Computed values

Calculations on the Ge-Cr pair (Ge_Si–Cr_i) in Si (charge +1, spin 5/2, about C2v symmetry, nucleus: Si with 3 Si at 2.33 to 2.41 Å, 1 Ge at 2.46 Å and 1 Cr at 2.49 Å, 2.49 Å from the atom with the most spin, mean of 2 alike) with HSE (remark: the isotropic part lacks core polarization) yield a Si-29 contact hyperfine constant of 8.26 MHz and a ²⁹Si anisotropic HFCC A_aniso (A∥ = A_iso + 2A_aniso) of 0.67 MHz.
With HSE, we obtain for F incorporated on the C sublattice in 4H-SiC (4H polytype, charge +2, spin 1/2, on the quasi-cubic site of C, about Cs symmetry, nucleus: Si with 4 C at 1.87 to 1.89 Å, 3.08 Å from the atom with the most spin) (remark: this charge is never the stable one; the isotropic part lacks core polarization) a Si-29 contact hyperfine constant of -25.4 MHz and a ²⁹Si anisotropic HFCC A_aniso (A∥ = A_iso + 2A_aniso) of -0.71 MHz.
Calculations on the vacancy-vacancy pair (V_O–V_O) in low quartz (SiO2) (charge -1, spin 1/2, about C2 symmetry, nucleus: Si with 2 O at 1.68 Å and 2 Si at 2.53 Å, with the most spin) with HSE (remark: the isotropic part lacks core polarization) yield a Si-29 contact hyperfine constant of -621 MHz and a ²⁹Si anisotropic HFCC A_aniso (A∥ = A_iso + 2A_aniso) of -31.7 MHz.